With WC, we obtain for InBSb2 (space group R3m) a N(E) within ~0.2 eV of E$_{F}$ of 0.215 states/eV per atom and an average Fermi velocity of 4.587 10⁵ m/s.
Calculations on alpha-Sn with r²SCAN yield a N(E) within ~0.2 eV of E$_{F}$ of 0.025 states/eV per atom.
Calculations on HfTa2Nb2N5 (space group I4mm) (+1.5% biaxial strain in the (001) plane) with PBEsol yield a unit-cell parameter a of 3.143 angstrom, a cell parameter along the c axis of 22.16 angstrom, a volumetric mass density of 12.08 g/cm3, an average nearest-neighbor distance ⟨d$_{NN}$⟩ of 2.185 angstrom, a d$_{max}$ from N to its first coordination shell of 2.340 angstrom and a strain perpendicular to the (001) plane of -0.732 %.
With PBEsol, we obtain for YInN2 (space group P4/mmm) (on the lattice of YScN2) an average nearest-neighbor distance ⟨d$_{NN}$⟩ of 2.337 angstrom and an average of the 6 shortest interatomic distances from the In site of 2.342 angstrom.